{"compound": "MoSSe", "space_group": "C2/m, #12", "system": "+2% biaxial strain parallel to (100), zero out-of-plane strain", "method": "GFN1-xTB (tight binding)", "remark": "doubtful: it relaxed to a cell whose proportions differ from the given one's by over 8%", "energy difference ΔE with respect to the unstrained lattice [meV per atom]": 7.962, "mean biaxial stress (tension positive) [GPa]": 3.218}
{"compound": "Ag3Cu3Al2", "space_group": "R-3m", "method": "GGA-PBEsol", "atomic volume [Å^3/atom]": 14}
{"compound": "CdMgSe4Zn2", "space_group": "P-42m, #111", "system": "(110) in-plane biaxial strain of +2.4%", "method": "GGA-PBE", "remark": "doubtful", "average ε∞": 6.819, "directionally averaged long-wavelength refractive index": 2.611}
{"compound": "IrSi", "space_group": "Pm-3m, #221", "method": "DFT-LDA", "N(E) within ~0.2 eV of EF [states/eV per atom]": 1.132}
{"compound": "InO6Pb2Re", "space_group": "Fm-3m, #225", "method": "SevenNet-l3i5 (machine-learned potential)", "min. optical phonon freq. at Γ (imag. as negative) [1/cm]": -147.0}
{"compound": "MgGeSSe", "space_group": "R3m", "method": "GGA-PBEsol", "heat of formation [eV per atom]": -0.8}
{"compound": "BrCILu2N", "system": "freestanding sheet", "method": "DFT-LDA", "theoretical Eg [eV]": 0.0}
{"compound": "Ge5Si7", "space_group": "Cm, #8", "system": "(001) in-plane biaxial strain of +1%", "method": "GGA-PBEsol", "a [Å]": 20.36, "cell parameter along the b axis [Å]": 3.962, "lattice constant c [Å]": 6.747, "density ρ [g/cm³]": 3.603, "average distance from each atom to its closest neighbor [Å]": 2.387, "shortest Ge–neighbor distance in the first coordination shell [Å]": 2.402}
{"compound": "In", "space_group": "I4/mmm, #139", "method": "MACE-MPA-0 (machine-learned potential)", "remark": "doubtful", "elastic stiffness constant C44 [GPa]": 5.63, "ν_VRH": 0.447, "longitudinal wave velocity of the polycrystalline aggregate [km/s]": 2.186, "aggregate shear-wave velocity VS [km/s]": 0.676, "Debye temperature (elastic) [K]": 76.25, "experiment": "C44 = 6.55 GPa (single crystal, 293 K), Poisson's ratio = 0.45 (cast), longitudinal speed of sound = 2.5 km/s, transverse speed of sound = 0.91 km/s, Debye temperature = 108 K (tetragonal, 0 K, calorimetric)"}
{"compound": "CrGeNb", "space_group": "P-62m, #189", "system": "uniaxial strain ε = +3% along [0001]", "method": "GGA-PBEsol", "a [Å]": 6.623, "lattice constant c [Å]": 3.423, "density ρ [g/cm³]": 8.333, "average distance from each atom to its closest neighbor [Å]": 2.504, "shortest Cr–neighbor distance in the first coordination shell [Å]": 2.399, "d_max from Cr to its first coordination shell [Å]": 2.918}
{"compound": "anti-K2NiF4-type Bi2Ca4O", "method": "DFT-LDA", "bulk elastic modulus [GPa]": 53}
{"compound": "ordered Mg0.5Zn0.5O", "space_group": "P3m1, #156", "system": "-4.5% biaxial strain parallel to (0001), zero out-of-plane strain", "method": "GW (G₀W₀@PBE)", "theoretical Eg [eV]": 3.9, "experiment": "Mg0.5Zn0.5O (alloy): band gap = 4.5 eV (film)"}
{"compound": "LaOs4P12", "space_group": "Im-3", "system": "on the lattice of LaOs4As12", "method": "GGA-PBE", "N(E) within ~0.4 eV of EF [states/eV per atom]": 0.321}
{"compound": "AlCuO12Sb4", "space_group": "P2/m, #10", "method": "GGA-PBEsol", "magnetization M [μB per atom]": 0.0}
{"compound": "WMoO6", "space_group": "Imma", "system": "+0.5% biaxial strain in the (100) plane", "method": "GGA-PBEsol", "theoretical direct gap Eg,dir [eV]": 0.183}
{"compound": "IrSi4Ti3", "space_group": "Pm, #6", "system": "(001) in-plane biaxial strain of +0.5%", "method": "r²SCAN", "a [Å]": 4.939, "cell parameter along the b axis [Å]": 3.778, "lattice constant c [Å]": 6.187, "density ρ [g/cm³]": 6.449, "average distance from each atom to its closest neighbor [Å]": 2.486, "shortest Ir–neighbor distance in the first coordination shell [Å]": 2.489}
{"compound": "Br8FNTl12", "space_group": "P4/m, #83", "system": "shear strain of +4.5% between the [001] and [100] directions", "method": "r²SCAN", "theoretical direct gap Eg,dir [eV]": 1.285}
{"compound": "NaBr2Cl", "space_group": "P4/mmm", "method": "GGA-PBEsol", "atomic volume [Å^3/atom]": 31}
{"compound": "CMo2P3Ru2", "space_group": "P3m1, #156", "system": "(0001) in-plane biaxial strain of +0.75%", "method": "r²SCAN", "perpendicular strain ε⊥ along the (0001) normal [%]": -0.526}
{"compound": "As2CuGaLi2", "space_group": "R3m, #160", "system": "at a pressure of 10 GPa", "method": "PET-MAD-S 1.6 (machine-learned potential)", "atomic volume [Å^3/atom]": 15}
{"compound": "AlGa2P3", "space_group": "P3m1, #156", "system": "+2% biaxial strain parallel to (0001), zero out-of-plane strain", "method": "GFN1-xTB (tight binding)", "energy difference ΔE with respect to the unstrained lattice [meV per atom]": 8.873, "mean biaxial stress (tension positive) [GPa]": 3.077}
{"compound": "ordered AlAs0.75Sb0.25", "space_group": "Pmm2, #25", "method": "PBEsol0", "theoretical direct gap Eg,dir [eV]": 2.259}
{"compound": "Ag5Bi3Sb4", "space_group": "Pmm2, #25", "method": "GGA-PBEsol", "density ρ [g/cm³]": 9.435, "average distance from each atom to its closest neighbor [Å]": 2.981, "a [Å]": 4.085, "cell parameter along the b axis [Å]": 4.343, "lattice constant c [Å]": 16.40, "mean first-shell distance ⟨R⟩ for the Bi site [Å]": 3.275}
{"compound": "AuGaSe2", "space_group": "C2/m, #12", "method": "PET-MAD-S 1.6 (machine-learned potential)", "remark": "doubtful: it relaxed to a cell whose proportions differ from the given one's by over 8%", "atomic volume [Å^3/atom]": 21}